compound	symmetry	theory	result
Sr₃Ca₅Mn₄Fe₄O₂₄	#8	r2SCAN+U	mean Bader charge (Sr) 1.61 e; mean Bader charge (Ca) 1.62 e; mean Bader charge (Mn) 2.00 e; mean Bader charge (Fe) 1.97 e; mean Bader charge (O) -1.20 e
Ca₃PtGa₃Ge₂	#189	r2SCAN meta-GGA	formation energy -0.76 eV/atom
La₃AuZn	#63	r2SCAN meta-GGA	formation energy -0.46 eV/atom
ZrRh₄Zn₂In	#123	r2SCAN meta-GGA	unscreened plasma energy of free electrons 3.69 eV; least unscreened plasma energy over polarisations 3.62 eV; lowest plasmon 13.39 eV; sunlight absorbed by an opaque piece 47 %; daylight through a 10 nm film 20 %; width of hyperbolic range 0.00 eV
K₃Mn(CO₃)(PO₄)	#11	r2SCAN+U	electron density of states mass 0.56 m_e; effective density of conduction states at 300 K 1e+19 per cm³; distance to the next conduction band of its spin 1.00 eV; hole density of states mass 24 m_e; effective density of valence states at 300 K 3e+21 per cm³; distance to the next valence band of its spin 0.01 eV
Ba₃Cu₂Zn₂Sb₄	#164	r2SCAN+rVV10	interband ε2 (3 eV) 13; interband ε2 (5 eV) 8.9
Mg₂RhSi₃	#194	r2SCAN meta-GGA	permittivity at 633 nm (ε1) 16; permittivity at 633 nm (ε2) 29
ScCu₂Zn₂	#11	r2SCAN meta-GGA	nearest neighbours (Cu–Zn) 2.35 Å; nearest neighbours (Sc–Cu) 2.67 Å